DFT results

crystal & symmetry & case & method & remark & result \\
\hline
monoclinic ordered La₃Ga₀.₁₂₅Al₀.₈₇₅O₆ & Cm, monoclinic & - & HSE & - & computed band gap 5.80 eV \\
tetragonal Al₂GeHf & I4̄m2, tetragonal & - & r2SCAN+rVV10 & - & formation energy -0.36 eV per atom \\
orthorhombic Ag₂HgS₃SeSi & Pmn2₁, orthorhombic & - & HSE & - & computed band gap 1.39 eV \\
cubic SmZn & Pm3̄m, cubic & - & r²SCAN & - & formation energy -0.36 eV per atom \\
monoclinic Ga₄S₉Sb₂ & P2₁/m, monoclinic & - & r2SCAN+rVV10 & - & density 4.15 g/cm³; energy above competing phases 58 meV/atom; cohesive energy 3.62 eV/atom \\
double perovskite Ba₂O₆SbY & Fm3̄m, cubic & - & HSE & - & computed band gap 5.83 eV \\
double perovskite NbO₆SmSr₂ & - & (101̄) slab & r²SCAN & about 1.2 eV less on a face of like energy; 4f levels left out & semilocal electron affinity 2.07 eV; semilocal ionisation energy 5.88 eV \\
cubic OZn₃Zr₃ & Fd3̄m, cubic & - & r2SCAN+rVV10 & - & shear modulus 82 GPa; Young's modulus 204 GPa \\